First-principles data

| Formula | Space group | Method | Result |
|---|---|---|---|
| U2CeO6 | #156 | r²SCAN+U | mass density 9.54 g/cc |
| Re2NdSi2B | #123 | r2SCAN | shear strain at maximum shear stress 25 %; τ_ideal on (001) along [100] 15.9 GPa |